Computed values

According to DFT (LDA), a (100) superlattice of rutile TiO2 and ZrO2 (2 and 2 cation planes in turn, stress-free, space group Pc, the ideal rutile cell's axes, single domain at 0 K and fixed strain) (remark: the same calculation in r2SCAN+rVV10 missed its lab check; the cell is polar, so this may be a frozen ferroelectric's response; undoped rutile TiO2 comes out much too soft) has a relative permittivity perpendicular to the layers, evaluated between ±1 MV/cm of 43.4, a field-induced out-of-plane polarization at 1 MV/cm of 3.75 μC/cm² and a stored energy density U at 1 MV/cm along the stacking direction of 1.88 J/cm³.
At the r²SCAN+rVV10 with PBEsol's Born charges and ε∞ level, the 12-formula-unit anatase TiO₂ cell containing 1 Mg_Ti and 1 oxygen vacancy (V_O) (lowest arrangement found, stress-free, space group P1, the ideal anatase cell's axes a ≤ b, single domain at 0 K and fixed strain) (remark: this method missed its lab check) shows an εr along a between E = −1 and +1 MV/cm of 41.8, an a-axis polarisation induced by a field of 1 MV/cm in the less polarisable sense of 3.56 μC/cm², an ESD at 1 MV/cm along a (stiffer bias polarity) of 1.76 J/cm³, a dielectric polarisation induced along a by a 1 MV cm⁻¹ field in the higher-permittivity sense of 3.67 μC/cm² and an energy-storage density W at E = 1 MV/cm (E ∥ a, softer sense) of 1.84 J/cm³.
According to r²SCAN+rVV10 with PBEsol's Born charges and ε∞, anatase-phase TiO₂ ((001) film at +1% biaxial strain, space group I41/amd, the ideal anatase cell's axes a ≤ b, single domain at 0 K and fixed strain) (remark: this method missed its lab check) has an out-of-plane εr between E = −1 and +1 MV/cm of 27.4, an induced polarization along the film normal at E = 1 MV/cm of 2.34 μC/cm² and a volumetric energy storage density (ESD) at 1 MV/cm applied across the film thickness of 1.17 J/cm³.
At the r²SCAN+rVV10 with PBEsol's Born charges and ε∞ level, Sr-site-substituted SrTiO₃ in the perovskite structure (3 Ba per 4 f.u.) (lowest arrangement found, (111) film at 0% biaxial strain, space group Pm, pseudocubic axes a ≤ b ≤ c, single domain at 0 K and fixed strain) (remark: this method missed its lab check; for one orientation of the dopants; seems to include a switch that may be irreversible; the cell is polar, so this may be a frozen ferroelectric's response; omits the quantum motion that keeps real SrTiO3 non-polar) shows an out-of-plane εr between E = −1 and +1 MV/cm of 181, an out-of-plane induced polarization at 1 MV/cm (stiffer sense) of 7.01 μC/cm² and an out-of-plane energy storage density at 1 MV/cm (stiffer polarity) of 3.50 J/cm³.
According to DFT-PBEsol, Al-doped rutile TiO₂ with 2 Al replacing Ti and 1 O vacancy per 16 formula units (lowest arrangement found, (110) film at -1% biaxial strain, space group Fmm2, the ideal rutile cell's axes a ≤ b, single domain at 0 K and fixed strain) (remark: the same calculation in r2SCAN+rVV10 missed its lab check; the rutile cell can't hold a distortion that may lower it; functionals disagree on how polar it is; for one orientation of the dopants; seems to include a switch that may be irreversible; the cell is polar, so this may be a frozen ferroelectric's response; undoped rutile TiO2 comes out much too soft) has an out-of-plane εr between E = −1 and +1 MV/cm of 163, an out-of-plane induced polarization at 1 MV/cm (stiffer sense) of 5.03 μC/cm² and an out-of-plane energy storage density at 1 MV/cm (stiffer polarity) of 2.28 J/cm³.
At the r²SCAN+rVV10 with PBEsol's Born charges and ε∞ level, a (100)-oriented TiO₂/SiO₂ superlattice in the rutile structure (1 and 1 cation planes in turn, stress-free, space group Cmmm, the ideal rutile cell's axes, single domain at 0 K and fixed strain) (remark: this method missed its lab check; undoped rutile TiO2 comes out much too soft) shows a relative permittivity perpendicular to the layers, evaluated between ±1 MV/cm of 26.2, a field-induced out-of-plane polarization at 1 MV/cm of 2.23 μC/cm² and a stored energy density U at 1 MV/cm along the stacking direction of 1.12 J/cm³.
At the r²SCAN+rVV10 with PBEsol's Born charges and ε∞ level, perovskite BaTiO3 with 2 interstitial H and 1 Ba vacancy in 8 formula units (lowest arrangement found, stress-free, space group P1, pseudocubic axes a ≤ b ≤ c, single domain at 0 K and fixed strain) (remark: this method missed its lab check; the cell is polar, so this may be a frozen ferroelectric's response) shows an εr along a between E = −1 and +1 MV/cm of 76.9, an a-axis polarisation induced by a field of 1 MV/cm in the less polarisable sense of 5.95 μC/cm², an ESD at 1 MV/cm along a (stiffer bias polarity) of 2.63 J/cm³, a dielectric polarisation induced along a by a 1 MV cm⁻¹ field in the higher-permittivity sense of 7.49 μC/cm² and an energy-storage density W at E = 1 MV/cm (E ∥ a, softer sense) of 3.32 J/cm³.
At the DFT-PBEsol level, an anatase-type TiO₂–SnO₂ superlattice with (001) stacking (1 and 1 cation planes in turn, stress-free, space group I-4m2, the ideal anatase cell's axes a ≤ b, single domain at 0 K and fixed strain) (remark: the same calculation in r2SCAN+rVV10 missed its lab check) shows a relative permittivity perpendicular to the layers, evaluated between ±1 MV/cm of 13.7, a field-induced out-of-plane polarization at 1 MV/cm of 1.13 μC/cm² and a stored energy density U at 1 MV/cm along the stacking direction of 0.56 J/cm³.
At the DFT (LDA) level, rutile TiO2 with 1 Pb for Ti and 1 O vacancy in 8 formula units (lowest arrangement found, stress-free, space group Cm, the ideal rutile cell's axes a ≤ b, single domain at 0 K and fixed strain) (remark: the same calculation in r2SCAN+rVV10 missed its lab check; the rutile cell is partly reconstructed; the cell is polar, so this may be a frozen ferroelectric's response; undoped rutile TiO2 comes out much too soft) shows a c-axis relative permittivity between −1 and +1 MV/cm of 60.2, an induced polarization at 1 MV/cm in the stiffer direction along the c axis of 5.10 μC/cm², a stored energy density at 1 MV/cm along c (stiffer field polarity) of 2.50 J/cm³, a ΔPc at 1 MV/cm (E ∥ c, softer sense) of 5.39 μC/cm² and an energy storage density at 1 MV/cm in the softer direction along the c axis of 2.69 J/cm³.
At the DFT (LDA) level, the 12-formula-unit anatase TiO₂ cell containing 1 Be_Ti and 1 oxygen vacancy (V_O) (lowest arrangement found, stress-free, space group Cm, the ideal anatase cell's axes a ≤ b, single domain at 0 K and fixed strain) (remark: the same calculation in r2SCAN+rVV10 missed its lab check) shows an εr along a between E = −1 and +1 MV/cm of 38.1, a P_ind along a at 1 MV/cm of 3.29 μC/cm² and a stored energy density at 1 MV/cm along a of 1.64 J/cm³.
At the DFT (LDA) level, Sr-site-substituted SrTiO₃ in the perovskite structure (4 Ba per 8 f.u.) (one quasi-random cell, (001) film at -2% biaxial strain, space group P42mc, pseudocubic axes a ≤ b, single domain at 0 K and fixed strain) (remark: the same calculation in r2SCAN+rVV10 missed its lab check; for one orientation of the dopants; the cell is polar, so this may be a frozen ferroelectric's response; omits the quantum motion that keeps real SrTiO3 non-polar) shows an out-of-plane εr between E = −1 and +1 MV/cm of 35.5, an out-of-plane induced polarization at 1 MV/cm (stiffer sense) of 2.87 μC/cm² and an out-of-plane energy storage density at 1 MV/cm (stiffer polarity) of 1.41 J/cm³.
At the DFT (LDA) level, Ge-doped rutile TiO₂ (1 Ge replacing Ti in 8 formula units) ((110) film clamped to the lattice of MoO2, space group Cm, the ideal rutile cell's axes a ≤ b, single domain at 0 K and fixed strain) (remark: the same calculation in r2SCAN+rVV10 missed its lab check; for one orientation of the dopants; the cell is polar, so this may be a frozen ferroelectric's response; undoped rutile TiO2 comes out much too soft) shows an out-of-plane εr between E = −1 and +1 MV/cm of 54.1, an induced polarization along the film normal at E = 1 MV/cm of 4.71 μC/cm² and a volumetric energy storage density (ESD) at 1 MV/cm applied across the film thickness of 2.33 J/cm³.